DFT results

[r²SCAN] 4H-SiC [P63mc], antisite C on the Si sublattice complexed with antisite Si on the C sublattice: lowest energy found relative to the nearest-neighbour configuration for defects 3.61 Å apart in charge state 0 = 2.45 eV
[r²SCAN] monoclinic HfO2 [P21/c], C-on-O substitution complexed with a Sn-on-Hf substitution: lowest energy found relative to the nearest-neighbour configuration for defects 4.6 Å apart in charge state -2 = 0.80 eV, lowest energy found relative to the nearest-neighbour configuration for defects 4.92 Å apart in charge state -2 = 0.87 eV
[r²SCAN] monoclinic ZrO2, F-on-O substitution complexed with a Sc-on-Zr substitution: lowest energy found relative to the nearest-neighbour configuration for defects 3.61 Å apart in charge state 0 = 0.29 eV, lowest energy found relative to the nearest-neighbour configuration for defects 3.75 Å apart in charge state 0 = 0.32 eV, lowest energy found relative to the nearest-neighbour configuration for defects 3.96 Å apart in charge state 0 = 0.30 eV, lowest energy found relative to the nearest-neighbour configuration for defects 4.31 Å apart in charge state 0 = 0.30 eV, lowest energy found relative to the nearest-neighbour configuration for defects 4.57 Å apart in charge state 0 = 0.30 eV, lowest energy found relative to the nearest-neighbour configuration for defects 4.81 Å apart in charge state 0 = 0.31 eV